[DFT-PBE] Fe3Pt3Pd2Ni4 intermetallic (Pmm2): longest Fe bond length in the first coordination shell = 2.774 Å
[DFT (LDA)] Mn2FePd3 intermetallic (Cmmm): longest Fe bond length in the first coordination shell = 2.675 Å
[DFT-PBE] marcasite-type FeSe2, +1.2% [010] uniaxial strain (remark: doubtful): longest Fe bond length in the first coordination shell = 2.387 Å, strain averaged over the two transverse directions = -0.161 %
[DFT-PBEsol] Fe3Co3Pb2C2 (Pmmm), +1.5% biaxial strain in the (100) plane: longest Fe bond length in the first coordination shell = 1.969 Å, lattice strain perpendicular to the (100) planes = -0.979 %